When Bi3LaTe6 [No. 12] is calculated with HSE06 hybrid DFT, the total magnetic moment per atom is 0.0 Bohr magnetons per atom.
When RbBa2AlTe4 [Pnma] is calculated with r2SCAN+rVV10, the total magnetic moment per atom is 0.0 Bohr magnetons per atom.
When Al4CoGe [No. 140] is calculated with DFT (PBEsol), the total magnetic moment per atom is 0.0 Bohr magnetons per atom.
We ran r2SCAN+D4 on GeSiTe3 [No. 160] and found that its total magnetic moment per atom is 0.0 Bohr magnetons per atom.
When ReRb3O5 [No. 147] is calculated with r2SCAN meta-GGA, the total magnetic moment per atom is 0.0 Bohr magnetons per atom.
When Zr3B4P [No. 187] is calculated with r2SCAN meta-GGA, the total magnetic moment per atom is 0.0 Bohr magnetons per atom.
We ran r2SCAN meta-GGA on BeAs [No. 119] and found that its total magnetic moment per atom is 0.0 Bohr magnetons per atom.
We ran r2SCAN+U on WVBiO6 [No. 33] and found that its total magnetic moment per atom is 0.2 Bohr magnetons per atom.